1. tetragonal rutile stannic oxide, at a pressure of 12 GPa: GLLB-SC hole mass (harmonic mean over directions) 1.279 m_e